Computed values

We ran DFT (PBEsol) on Rb2LuGaBr5Cl (space group P1) (remark: doubtful: the cell and its end members may not have kept one structure) and found that its mixing enthalpy with respect to R-3 Rb2LuGaBr6 and R-3 Rb2LuGaCl6 is -2.167 meV atom⁻¹.